Calculated properties

tetragonal Sn2CdZnO4 in P4/mmm
functional: DFT-PBEsol
density of states N(E) averaged over approximately E_F ± 0.4 eV: 0.181 states/eV per atom
polycrystalline shear modulus in the Voigt-Reuss-Hill approximation: 35.46 GPa
VRH Young's modulus: 97.22 GPa
elastic stiffness c11: 180.7 GPa
elastic stiffness c12: 96.14 GPa
elastic stiffness c13: 96.07 GPa